Simulation summary

DFT-r2SCAN gives the (210) facet of intermetallic Mn<sub>3</sub>PdGa<sub>8</sub> [P4/mmm] an E<sub>surf</sub> of 1.14 J/m2.

DFT-r2SCAN gives intermetallic Ni<sub>4</sub>PdPt [P4/mmm] an E<sub>hull</sub> (compound itself excluded from the hull) of 24 meV per atom.

r2SCAN+rVV10 predicts that AlCrO<sub>4</sub>F [C2/c] has an average volume per atom of 11.8 A^3/atom.

DFT-r2SCAN predicts that Ba<sub>3</sub>Cd<sub>2</sub>Sc<sub>2</sub>As<sub>2</sub>O<sub>5</sub> [I4/mmm] has a net spin moment of 0.00 μB per atom.

DFT-r2SCAN gives NbVAs2 [P21/m] a ρ<sub>calc</sub> of 7.11 g cm⁻³, an E<sub>hull</sub> (compound itself excluded from the hull) of 40 meV per atom, a cohesive energy of 4.90 eV per atom and a Fermi-level density of states of 0.33 per eV per atom.

DFT-r2SCAN predicts that Sr2ZnGeS5 [Pbca] has an average volume per atom of 24.5 A^3/atom.

r2SCAN+U gives LiMn4O8 [Cm] a calculated E<sub>gap</sub> of 1.04 eV.

r2SCAN+U gives CoMn<sub>2</sub>O<sub>5</sub> (cobalt manganese oxide) [Cc] a ρ<sub>calc</sub> of 5.33 g cm⁻³ and an E<sub>hull</sub> (compound itself excluded from the hull) of 53 meV per atom.

r2SCAN+U gives BaNi(SeO<sub>3</sub>)<sub>2</sub> [R-3] a bulk elastic modulus of 67 GPa.

r2SCAN+rVV10 gives CuMgCrTe<sub>3</sub> (copper magnesium chromium telluride) [P-6c2] a ΔE<sub>f</sub> of -0.46 eV per atom.

G0W0@r2SCAN (with r2SCAN's spin-orbit coupling added) gives LiBi<sub>2</sub>VO<sub>6</sub> (lithium bismuth vanadium oxide) [Cc] a calculated E<sub>g</sub>^dir (G0W0+SOC) of 3.87 eV and a calculated G0W0+SOC direct–fundamental gap difference of 0.03 eV.

DFT-r2SCAN predicts that Sc3O5 [C2/m] has an average volume per atom of 11.1 A^3/atom.

DFT-PBEsol predicts that the (101) surface of ZnGa2S4 [P-42m] has an E<sub>surf</sub> of 0.60 J/m2.

DFT-r2SCAN gives Ca2Mg3CdNiS7 [R-3m] a ρ<sub>calc</sub> of 3.44 g cm⁻³, an E<sub>hull</sub> (compound itself excluded from the hull) of 73 meV per atom and a cohesive energy of 4.08 eV per atom.

DFT-HSE06 gives LiMgAs (lithium magnesium arsenide) [F-43m] a ΔE<sub>f</sub> of -0.85 eV per atom.

r2SCAN+rVV10 gives ScGaTe2Se [P63/mmc] a net spin moment of 0.00 μB per atom.